DFT results

1. reaction MoCp(CO)2(NO)(g) + 2 HCHO(g) → Mo(s) + CO2(g) + 2 C2H2(g) + HCN(g) + 3 CO(g) + 2 H2(g): r²SCAN+rVV10//rev-vdW-DF2 (remark: this method missed its lab check, putting depositions too far uphill) ZPE-uncorrected reaction energy (electronic energies only) 6.28 eV, Gibbs free energy of reaction at 200 °C and 1 bar partial pressure of each gas 1.52 eV, Gibbs free energy of reaction at 300 °C and 1 bar partial pressure of each gas 0.67 eV, Gibbs free energy of reaction at 400 °C and 1 bar partial pressure of each gas -0.19 eV
2. reaction Ru(CH2CHCHCH2)(CO)3(g) + 11/2 O2(g) → Ru(s) + 4 CO2(g) + 3 CO(g) + 3 H2O(g): rev-vdW-DF2 (remark: this method missed its lab check, putting depositions too far uphill) ZPE-uncorrected reaction energy (electronic energies only) -20.74 eV, Gibbs free energy of reaction at 200 °C and 1 bar partial pressure of each gas -22.99 eV, Gibbs free energy of reaction at 300 °C and 1 bar partial pressure of each gas -23.45 eV, Gibbs free energy of reaction at 400 °C and 1 bar partial pressure of each gas -23.91 eV
3. reaction CoH(PF3)4(g) + Al(CH3)3(g) → CoAl(s) + 4 PF3(g) + C2H6(g) + CH4(g): r²SCAN+rVV10//rev-vdW-DF2 (remark: this method missed its lab check, putting depositions too far uphill) ZPE-uncorrected reaction energy (electronic energies only) 0.40 eV, Gibbs free energy of reaction at 200 °C and 1 bar partial pressure of each gas -2.28 eV, Gibbs free energy of reaction at 300 °C and 1 bar partial pressure of each gas -2.81 eV, Gibbs free energy of reaction at 400 °C and 1 bar partial pressure of each gas -3.32 eV
4. the reaction Rh(EtCp)(chd)(g) + 26 HCOOH(g) → Rh(s) + 39 CO(g) + 43/2 H2(g) + 13 H2O(g), chd: 1,3-cyclohexadiene: RPBE//rev-vdW-DF2 (remark: this method missed its lab check, putting depositions too far uphill) ZPE-uncorrected reaction energy (electronic energies only) 35.03 eV, Gibbs free energy of reaction at 200 °C and 1 bar partial pressure of each gas -3.14 eV, Gibbs free energy of reaction at 300 °C and 1 bar partial pressure of each gas -9.72 eV, Gibbs free energy of reaction at 400 °C and 1 bar partial pressure of each gas -16.31 eV
5. reaction Ir(EtCp)(CO)2(g) → Ir(s) + 19/20 cyclo[C(CHCH3)CHCHCHCH](g) + 2 CO(g) + 7/20 CH4(g): r²SCAN+rVV10//rev-vdW-DF2 (remark: this method missed its lab check, putting depositions too far uphill) ZPE-uncorrected reaction energy (electronic energies only) 2.16 eV, Gibbs free energy of reaction at 200 °C and 1 bar partial pressure of each gas 0.30 eV, Gibbs free energy of reaction at 300 °C and 1 bar partial pressure of each gas -0.04 eV, Gibbs free energy of reaction at 400 °C and 1 bar partial pressure of each gas -0.38 eV